Computed values

* ThSe2 (Amm2): rev-vdW-DF2 formation energy -1.8 eV/atom
* NaAgIn4Sn (P4/mmm): linear response in PBEsol electron-phonon coupling λ 0.83
* CaAs2O6 (P-31m): HSE06 theoretical least direct gap 6.01 eV
* SrAu2 (Imma): r2SCAN density 10.78 g/cm³, energy above competing phases -57 meV/atom, cohesive energy 3.67 eV/atom, states at Fermi level 0.28 per eV per atom
* rock-salt barium sulfide: the Wannier-Mott model (on r2SCAN's masses and permittivity) radius of the exciton by the Wannier-Mott model 8.3 Å, binding energy of the exciton by the Wannier-Mott model 0.196 eV
* LaRh2B2 (I4/mmm): r2SCAN volume 15 Å³/atom
* YbPdPb (P-62m): r2SCAN density 11.86 g/cm³, energy above competing phases -56 meV/atom, cohesive energy 3.72 eV/atom
* BaHCl (P4/nmm): r2SCAN change of the mean refractive index with pressure 14.37 10⁻³ per GPa, largest stress-optic coefficient 5.56 per TPa, largest acousto-optic figure of merit for longitudinal sound 7.40 10⁻¹⁵ s³/kg, largest Brillouin figure n⁷p²/ρv 157.6 10⁻⁹ m² s/kg
* YAu2 (I4/mmm): r2SCAN density 12.81 g/cm³, energy above competing phases -68 meV/atom, cohesive energy 4.57 eV/atom, states at Fermi level 0.35 per eV per atom
* MgZnGeSe4 (I-4), temperature: 300, carriers: holes, doping: 19: phonons at Γ and the response to a field (r2SCAN+rVV10) static permittivity, as AMSET was given it 8.4, polar phonon's effective energy 29 meV
* CdTi(BO3)2 (P-31c): r2SCAN+rVV10 volume 10 Å³/atom
* Lu2CdO2Br4 (P-3m1): r2SCAN density 6.40 g/cm³, energy above competing phases 15 meV/atom, cohesive energy 4.75 eV/atom
* CaAuIn2 (Cmcm): r2SCAN+rVV10 share of sunlight that a flat surface absorbs 39 %, plasmonic quality −ε1/ε2 at 633 nm 0.09, reflectance at 633 nm 56 %, transmittance of daylight through a film 10 nm thick 20 %, contrast of the reflectance between polarisations at 633 nm 22 points
* RuIr (P-6m2): PBEsol resistivity at 300 K of a square wire 8 nm wide 11.7 μΩ cm
* HfMoRh2Ge2 (P2_1/m): r2SCAN, from the Fermi surface mean plasma frequency 2.29 eV
* MgAlSbTe (R3m): r2SCAN+rVV10 density 4.00 g/cm³, energy above competing phases 55 meV/atom, cohesive energy 3.29 eV/atom
* cristobalite-type boron phosphate: r2SCAN+rVV10 (remark: without LO-TO splitting) highest zone-center phonon frequency 1121 cm-1
* ThPd5 (P-62m): isotropic Eliashberg theory in PBEsol superconducting temperature by isotropic Eliashberg theory 0.0 K
* AgI (P63/mmc): r2SCAN+D4, averaged at 300 K mean hole mass 0.95 mₑ
* La2MnPtO6 (R-3): r2SCAN hole mass in the heaviest direction 3.26 mₑ, holes' distance to the next band at their edge 0.31 eV, electrons' least distance to the next band, among the states near their edge 0.20 eV, holes' least distance to the next band, among the states near their edge 0.17 eV
* La2Cd3Sn3O12 (P1): r2SCAN volume 13 Å³/atom
* KCuSe (P6_3/mmc): an optimally tuned hybrid (PBE-based, with a spin-orbit correction) theoretical excess of the least direct gap over the band gap, by the optimally tuned hybrid 0.00 eV
* ordered Mg0.125Hg0.25Cd0.375Zn0.25 (Amm2): r2SCAN width of the hyperbolic range of photon energy 0.00 eV, chroma C* 2, lightness L* 93, redness a* 1, yellowness b* -2, least plasma energy over polarisations 7.15 eV
* Rb2Zn(N3)4 (Pca2_1): HSE06, on the structure from r2SCAN electronic permittivity in HSE06 2.58
* YSc2S3 (P63/mmc): r2SCAN volume 19 Å³/atom
* NdS (neodymium monosulfide) (Fm-3m): r2SCAN (remark: 4f moments left out) net magnetic moment 0.0 μB/atom
* RbNa2Ag3Sb2 (R-3m): r2SCAN+rVV10 net magnetic moment 0.0 μB/atom
* LiCuMgS2 (P3m1): r2SCAN net magnetic moment 0.0 μB/atom
* LuOs2Si2 (I4/mmm): PBEsol net magnetic moment 0.0 μB/atom
* K5AuAs2 (P6_3/mmc): r2SCAN+rVV10 theoretical Kane energy of the transition across the least direct gap 0.00 eV
* LiMgHfH5 (R3m): r2SCAN volume 9 Å³/atom
* Ag2PbBr4 (Cmmm): r2SCAN (remark: without LO-TO splitting) highest zone-center phonon frequency 132 cm-1